Computed values

formula & symmetry & case & functional & remark & result \\
\hline
Mn2Pt10AsP & #139 & - & PBEsol & doubtful & E_MAE (easy axis > 0) -0.218 meV/atom; E_MCA/V (easy axis positive) -2.306 MJ/m³ \\
Fe5CoRh2 & #139 & - & LDA & - & E_MAE (easy axis > 0) 0.029 meV/atom; E_MCA/V (easy axis positive) 0.391 MJ/m³; μ_orb of the most magnetic element 0.068 Bohr magnetons; Fe5Rh3–Fe5Co3 mixing energy (Im-3m endmembers as reference) 18.95 meV/atom; Poisson's ratio (Hill) 0.313; longitudinal wave speed cL in a polycrystal 6.132 km s⁻¹ \\
Mn2SSe2 & #166 & 2D slab, 2 ML & LDA & doubtful & E_MAE (easy axis > 0) 0.003 meV/atom; MCA energy per film area (positive: easy axis, negative: easy plane) 0.055 mJ/m² \\
Mn2Fe3Ge3 & #166 & - & rVV10 & doubtful & E_MAE (easy axis > 0) 0.020 meV/atom; E_MCA/V (easy axis positive) 0.274 MJ/m³; μ_orb of the most magnetic element 0.018 Bohr magnetons; Mn5Ge3–Fe5Ge3 mixing energy (Im-3m endmembers as reference) -39.11 meV/atom; Poisson's ratio (Hill) 0.274; longitudinal wave speed cL in a polycrystal 6.149 km s⁻¹ \\